Calculated properties

With rVV10, we obtain for TlIn3H4S4 (space group P1) an energy of formation of -0.3 eV per atom. With MACE-MPA-0 (machine-learned potential), we obtain for Ti3O (space group Cmmm) an energy of formation of -1.4 eV per atom. With PET-OMat-S (machine-learned potential), we obtain for Cu6TaVS8 (space group P-4m2) an energy of formation of -0.6 eV per atom. Calculations on InGa₂BAsP₃ (space group Cm) with HSE06 yield an energy of formation of -0.2 eV per atom. With SG4, we obtain for Hf₂ZrRh₆Ga₃ (space group Immm) an energy of formation of -0.9 eV per atom. Calculations on SrRu₂GeP (space group I4mm) with SCAN yield an energy of formation of -0.8 eV per atom. Calculations on CaLaNi (space group I4mm) with WC (remark: doubtful: it includes the strain energy of another functional's geometry) yield an energy of formation of -0.1 eV per atom. Calculations on GaSbSSe₂ (space group P3m1) with optPBE-vdW yield an energy of formation of -0.4 eV per atom. Calculations on LaNi2SbAs (space group Cmcm) with PET-OMat-S (machine-learned potential) yield an energy of formation of -0.7 eV per atom. Calculations on In₃AlP₃As (space group Amm2) with PBEsol yield an energy of formation of -0.3 eV per atom. Calculations on BaHBr₂ (space group P2/m) with N12 yield an energy of formation of -1.6 eV per atom. With revTPSS, we obtain for TiMoRu3Co3 (space group P4mm) an energy of formation of -0.1 eV per atom. With LDA, we obtain for SrNi₂Ge (space group P6₃/mmc) an energy of formation of -0.5 eV per atom. With r²SCAN+rVV10, we obtain for LaTiAu₂Zn (space group I4̄m2) an energy of formation of -0.5 eV per atom. Calculations on VSnPtSe₆ (space group Cm) with rVV10 yield an energy of formation of -0.4 eV per atom. With revTPSS, we obtain for SbGaF₆ (space group R3̄) (remark: doubtful: it includes the strain energy of another functional's geometry) an energy of formation of -2.4 eV per atom. Calculations on Ti₃NiN (space group Cmcm) with optPBE-vdW yield an energy of formation of -1.0 eV per atom. Calculations on In₄BAs₅ (space group I4̄) with r2SCAN yield an energy of formation of -0.2 eV per atom. With r2SCAN, we obtain for Ba2Zn2SiSn (space group P-6m2) an energy of formation of -0.5 eV per atom. With rVV10, we obtain for TiMoTaSe₆ (space group P3m1) an energy of formation of -0.7 eV per atom. Calculations on Ca₃AsBr₃ (space group Pm3̄m) with r2SCAN yield an energy of formation of -2.1 eV per atom. With PBEsol, we obtain for Ag₆N₂O₆SeS (space group R3) an energy of formation of -0.2 eV per atom. With LDA, we obtain for Ga3SeS2 (space group P-1) an energy of formation of -0.7 eV per atom. Calculations on RbNaS (space group P4/nmm) with HSE06 yield an energy of formation of -1.1 eV per atom. Calculations on HgSc₂SeTe₃ (space group P1) with optPBE-vdW yield an energy of formation of -0.8 eV per atom. With MACE-MPA-0 (machine-learned potential), we obtain for NbNi (space group Cmcm) an energy of formation of -0.2 eV per atom. Experiment gives NbNi (phase not stated) a formation enthalpy of -45.2 kJ/mol. With MS0, we obtain for AgHg₂InTe₃Se (space group Cm) an energy of formation of -0.3 eV per atom. With PET-OMAD-S (machine-learned potential), we obtain for SrPd₂Sn₂ (space group I4/mmm) an energy of formation of -0.7 eV per atom. With r²SCAN+rVV10, we obtain for Sc3Pd2Ni (space group P4/mmm) an energy of formation of -0.8 eV per atom. With r2SCAN, we obtain for FeCo2In4 (space group I4/mmm) (remark: doubtful: the run may have ended in a false, metastable or unconverged electronic or spin state) an energy of formation of 0.2 eV per atom. With TM, we obtain for Sc₃PdAg₂ (space group P4/mmm) an energy of formation of -0.4 eV per atom. Calculations on FeB-type zirconium monogermanide with PBEsol yield an energy of formation of -0.9 eV per atom.